compound & symmetry & system & theory & remark & principal ¹¹⁵In hyperfine coupling constant of smallest magnitude [MHz] & principal ¹¹⁵In hyperfine coupling constant of intermediate magnitude [MHz] & largest-magnitude principal value of the ¹¹⁵In hyperfine tensor [MHz] \\
\hline
bixbyite In2O3 & Ia-3 & Os on In's site, charge +3, spin 1, on the In site with 6 O at a mean 2.19 Å, about C2 symmetry, nucleus: In with 6 O at 2.10 to 2.34 Å, 3.41 Å from the atom with the most spin, mean of 2 alike & HSE06 & the isotropic part lacks core polarization & 43.5 & 44.2 & 54.8 \\